Calculated properties

Task: estimate the HSE06 result for the Hf-H pair (Hf_Al–H_i) in wurtzite aluminum nitride.
Answer: pair binding energy (p-type limit, EF = Ev, positive if bound) -0.39 eV, pair binding energy (EF = Ev + Eg/2, positive if bound) 0.44 eV, pair binding energy (n-type limit, EF = Ec, positive if bound) 0.65 eV and pair binding energy (neutral pair from neutral constituents, positive if bound) 3.86 eV

Q: What does r2SCAN with HSE06 band edges give for substitutional Al on the Hf site (AlHf) in HfZr3O8 (I-42m, tetragonal)?
A: The 0–0 transition energy for electron capture starting from charge state 0 is 4.83 eV, the reorganization energy for electron capture by the q = 0 defect is 1.78 eV, the mean phonon energy Eph for capture of an electron by the 0 charge state is 50 meV, the Huang–Rhys factor S (lower bound, electron capture, q = 0) is 35.4, the classical electron capture barrier ΔEb (initial charge 0) is 1.30 eV and the photoluminescence peak energy for radiative recombination of a conduction-band electron with the defect in charge state 0 is 3.04 eV.